DFT-PBE gives YAlO3 in R-3c an average electron effective mass of 1.08 m0. LDA (VWN) gives Hf3S4Se2 in P3m1 an average electron effective mass of 0.50 m0. GFN1-xTB (tight binding) gives GaB4P5 in Cm (+1.2% shear strain between [001] and [010]) (remark: doubtful) an average electron effective mass of 0.43 m0. DFT-PBEsol predicts that Al2Ga5ScO12 in R3 has an average electron effective mass of 0.31 m0. DFT-PBE gives LaMgKTeO6 in F-43m an average electron effective mass of 0.39 m0. AM05 predicts that KRb2AsF6 in Fm-3m (lattice parameters set to Rb2KInF6 values) (remark: doubtful) has an average electron effective mass of 1.29 m0. DFT-PBE predicts that AgSc2KSe4 in P2/m (remark: doubtful) has an average electron effective mass of 0.65 m0. DFT (r2SCAN) predicts that ZrSrBaGeO6 in F-43m has an average electron effective mass of 1.01 m0. DFT (LDA) predicts that Sc2Ge2Te5 in P-3m1 has an average electron effective mass of 0.49 m0. DFT-PBEsol gives LaSb2FeO6 in R3 (remark: doubtful) an average electron effective mass of 6.83 m0. DFT-PBE gives Al2Mg3N4 in C2/c an average electron effective mass of 0.26 m0. DFT-PBEsol gives AsNbO4 in Pnna an average electron effective mass of 1.09 m0. DFT-PBE gives ordered MgTe0.25Se0.75 in R3m (-2% equibiaxial strain in (0001)) an average electron effective mass of 0.19 m0. WC gives ordered Sc0.8In0.2N in R-3m (+1% equibiaxial strain in (0001)) an average electron effective mass of 0.37 m0. DFT (LDA) predicts that SnK2GeCl6 in Pm (+1.5% biaxial strain in (100), no Poisson relaxation) has an average electron effective mass of 0.80 m0. WC gives ordered CdSe0.75Te0.25 in Cm (sheared by +3.38% between the [010] and [100] axes) an average electron effective mass of 0.05 m0. DFT-PBEsol predicts that YLa3O6 in Pm has an average electron effective mass of 1.23 m0. DFT (r2SCAN) gives In2Al2S5O in C2 (-2% uniaxial strain along [100]) an average electron effective mass of 0.19 m0. DFT-PBE gives GaInO3 in R32 (-1% equibiaxial strain in (11-20)) an average electron effective mass of 0.17 m0. rSCAN predicts that SnGe2SiO8 in Imm2 (pressure: 4 GPa) has an average electron effective mass of 0.29 m0. DFT-PBE gives Li6SiMoO8 in Pm (+1.5% equibiaxial strain in (001)) (remark: doubtful) an average electron effective mass of 6.44 m0. vdW-DF-cx predicts that LaK3Br6 in Fm-3m has an average electron effective mass of 0.43 m0. DFT-PBE gives Cu3NbSe3S in R3m (+2% biaxial strain in the (11-20) plane) an average electron effective mass of 1.13 m0. Experiment gives CdS (P63mc) an electron mass of 0.21 m_e (wurtzite, 300 K). DFT-PBE predicts that greenockite (cadmium sulfide) has an average electron effective mass of 0.12 m0. DFT-PBEsol predicts that calcium sulfide in Fm-3m (lattice parameters set to CaSe values) has an average electron effective mass of 0.47 m0. DFT-PBEsol gives Sc2InN3 in Immm an average electron effective mass of 0.41 m0. DFT-PBE predicts that CdFeCs2Ge6N6 in Fm-3m has an average electron effective mass of 0.61 m0. revTPSS gives MgSnCdO3 in Pmm2 an average electron effective mass of 0.38 m0. DFT (LDA) predicts that PbCdSeTe in R3m has an average electron effective mass of 0.37 m0. DFT-PBE gives lanthanum gallate in Imma an average electron effective mass of 0.41 m0. GFN1-xTB (tight binding) predicts that SnSi5Ge6 in Cm (+1% uniaxial deformation along [010]) (remark: doubtful: the gap is so narrow that the bands may be inverted) has an average electron effective mass of 0.32 m0. rev-vdW-DF2 predicts that Sn3MgO4 in P4mm has an average electron effective mass of 0.49 m0.